Task: estimate the PBEsol result for the neutral point defect V(Zn) in BaSr2Zn (space group P4mm, tetragonal) (32-atom supercell).
Answer: N(E) within ~0.4 eV of EF 1.099 states/eV per atom

Task: estimate the HSE06 result for HfZr3Ir4Sb4 (space group P-42m).
Answer: N(E) within ~0.4 eV of EF 0.120 states/eV per atom and formation energy referenced to the P-42m phases of HfIrSb and ZrIrSb -14.46 meV per atom

Task: estimate the PBEsol result for the (0001) surface of Ir4Co (space group R-3m) (10.8 Å film).
Answer: WF 5.60 eV

Task: estimate the HSE03 result for the (100) GdMn2Si2 surface (space group I4/mmm, tetragonal) (7.7 Å thick layer).
Answer: N(E) within ~0.2 eV of EF 0.406 states/eV per atom, spin polarization near the Fermi level 31.32 % and max. atomic spin moment ms 7.305 Bohr magnetons

Q: What does SCAN+rVV10 give for Ag12InSn2 (space group I4/m)?
A: The N(E) within ~0.4 eV of EF is 0.258 states/eV per atom.

Task: estimate the PBEsol result for NiGaO3 (space group R-3, rhombohedral).
Answer: average volume per atom 9.3 Å3/atom

Q: What does r²SCAN give for the point defect Cl(S) in SrS2 (space group C2/c, monoclinic) (1 out of 16)?
A: The cell parameter a is 9.190 angstrom, the unit-cell edge length b is 4.546 angstrom, the lattice parameter c is 8.516 angstrom, the average distance from the dopant site to its nearest neighbor is 2.887 angstrom and the relative variation of the volume per atom is 0.290 %.

Q: What does HSE06 give for RaPtCl6 (space group R-3m, rhombohedral)?
A: The average volume per atom is 27.7 Å3/atom.

Q: What does r2SCAN+rVV10 give for a neutral Au vacancy in CrAu2 (space group I4/mmm) (24-atom cell, Au-rich) (remark: doubtful: it includes the strain energy of another functional's geometry)?
A: The E_form is 1.39 eV.

Q: What does r2SCAN+rVV10 give for ordered Mo0.5W0.5GeSi (space group Amm2, orthorhombic)?
A: The calculated band gap is 0.00 eV.

Task: estimate the r²SCAN result for Ti2CuAl3 (space group P3m1).
Answer: N(E) within ~0.4 eV of EF 0.667 states/eV per atom

Q: What does r²SCAN give for the (010) Zr2Co2Al surface (space group Immm, orthorhombic) (13.0 Å thick layer)?
A: The N(E) within ~0.2 eV of EF is 0.794 states/eV per atom.

Q: What does r²SCAN give for VCr (space group Fd-3m, cubic)?
A: The N(E) within ~0.2 eV of EF is 0.952 states/eV per atom and the mean Fermi velocity ⟨vF⟩ is 4.457 10⁵ m/s.

Task: estimate the SevenNet-0 (machine-learned potential) result for AgCuGa2Te3Se (space group P1).
Answer: K0 44 GPa

Task: estimate the PBEsol result for the point defect Hf(Y) (6-fold site) in Y3InN2 (space group P63/mmc, hexagonal) (1 out of 18).
Answer: substitutional energy 0.07 eV

Task: estimate the AM05 result for the (010) ZrTi2Nb6 surface (space group C2/m, monoclinic) (9.2 Å thick layer).
Answer: WF 3.80 eV

Q: What does r²SCAN give for the (11-20) surface of SrMgZn2Si2 (space group P-3m1) (4.2 Å film)?
A: The calculated band gap is 0.20 eV.

Q: What does PBEsol give for Sb substituting for Bi in Bi2Pd (space group Fm-3m) (1 in 16)?
A: The N(E) within ~0.4 eV of EF is 0.377 states/eV per atom.

Q: What does r²SCAN give for the (100) surface of Ta4Mo (space group I4/m) (18.2 Å film)?
A: The E_surf is 3.04 J/m2.

Task: estimate the MACE-MPA-0 (machine-learned potential) result for the point defect Ca(Y) in YP5 (space group P21/m, monoclinic) (1 out of 6).
Answer: substitutional energy 1.09 eV

Task: estimate the r²SCAN result for the (110) TaPt surface (space group Cmcm, orthorhombic) (8.1 Å thick layer).
Answer: N(E) within ~0.2 eV of EF 0.540 states/eV per atom

Task: estimate the r²SCAN result for VCr2Mn (space group F-43m, cubic) (remark: doubtful: the run may have ended in a false, metastable or unconverged electronic or spin state).
Answer: spin polarization near the Fermi level 19.97 %

Task: estimate the LDA result for the (010) ordered BaSn0.5Ge0.5 surface (space group Amm2, orthorhombic) (10.3 Å thick layer).
Answer: WF 1.67 eV

Q: What does r2SCAN+D3(BJ) give for Zr2Sn4S5ClSe6 (space group Cm, monoclinic) (dopants far apart)?
A: The pair interaction energy (negative = attractive) is 0.142 eV.

Task: estimate the vdW-DF2 result for the point defect Ta(Hf) in β-HfMo2O8 (space group C2/c, monoclinic) (1 out of 4) (remark: doubtful: it includes the strain energy of another functional's geometry).
Answer: substitutional energy 2.84 eV

Task: estimate the PBEsol result for a slab model of the (11-20) surface of GdPtP (thickness of about 10 Å, with substitution of the outermost Gd by La).
Answer: magnetization M 1.40 μB per atom

Task: estimate the r²SCAN result for Ta2Ni5 (space group Ibam, orthorhombic).
Answer: average volume per atom 12.4 Å3/atom

Task: estimate the HSE06 result for CaMgYZn (space group F-43m) (remark: doubtful: it includes the strain energy of another functional's geometry).
Answer: formation enthalpy -0.15 eV atom⁻¹

Task: estimate the HSE06 result for a vanadium atom occupying an In lattice site in chalcopyrite CuInS2 (space group I-42d, tetragonal) (1 out of 8).
Answer: calculated largest energy gap near the Fermi level 1.623 eV, calculated energy separation between the highest filled and lowest empty states 1.623 eV, total spin moment per cell 2 Bohr magnetons and max. atomic spin moment ms 1.837 Bohr magnetons
Experimentally, undoped CuInS2 (I-42d) has a band gap of 1.53 eV (bulk).

Q: What does PBEsol give for the (100) surface of PtGaSi (space group P4/nmm) (10.3 Å film)?
A: The E_surf is 1.28 J/m2.

Task: estimate the PET-OMat-S (machine-learned potential) result for the neutral point defect Rb(i) in RbLaSiC4N8 (space group I-4, tetragonal) (pure-element reservoirs, 30-atom supercell).
Answer: E_form -0.82 eV

Q: What does PET-MAD-S 1.6 (machine-learned potential) give for a neutral Ga vacancy (site 2 of 3) in Ga6PAs5 (space group P-4m2) (24-atom cell, from the pure elements)?
A: The E_form is 3.67 eV.